First-principles data

| compound | space group | functional | result |
|---|---|---|---|
| Ni4CaB4 | P4_2/n, #86 | r2SCAN meta-GGA | V_zz at the Ca nucleus 4.31 ×10²¹ V/m²; EFG asymmetry parameter η at the Ca site 0.00; absolute value of eQV_zz/h at the calcium nucleus 4.25 MHz; highest Ca NQR frequency 0.911 MHz; V_zz at the Ni nucleus 1.79 ×10²¹ V/m²; EFG asymmetry parameter η at the Ni site 0.89 |
| ZnTl3Li3Br8 | R-3m, #166 | r2SCAN+rVV10 | electron eff. mass (ab plane) 0.47 m_0; electron mass parallel to the c-axis 0.39 m_0 |
| InPd3Mg3 | R-3m, #166 | r2SCAN meta-GGA | free-carrier plasma energy without interband screening 5.60 eV; lowest bare plasma energy over all polarisations 5.48 eV; −ε_1/ε_2 at 633 nm 2.2; solar-weighted absorptance of an optically thick sample 26 %; T_lum (film thickness 10 nm) 52 %; spectral width of the indefinite-permittivity range 0.00 eV |
| YIrSi2 | Cmcm | r2SCAN meta-GGA | V_zz at the Y nucleus 3.66 ×10²¹ V/m²; EFG asymmetry parameter η at the Y site 0.32 |
| V3Ti3C | Fd-3m, #227 | r2SCAN meta-GGA | K_0 158 GPa |
| CuBaSi | P2_13, #198 | r2SCAN meta-GGA | free-carrier plasma energy without interband screening 2.07 eV; energy of the lowest plasmon mode 0.96 eV; width Δ(ħω) of the transparency band above the plasmon 0.00 eV; solar-weighted absorptance of an optically thick sample 52 %; T_lum (film thickness 10 nm) 24 %; average interband ε₂ between 800 and 2500 nm 19 |
| TaAuZn2 | P4mm | r2SCAN meta-GGA | imaginary part of the dielectric constant due to interband transitions at 3 eV 18; imaginary part of the dielectric constant due to interband transitions at 5 eV 11 |
| RuRh2Pd2 | P-3m1 | r2SCAN meta-GGA | spectral width of the indefinite-permittivity range 0.00 eV; average interband ε₂ between 800 and 2500 nm 100 |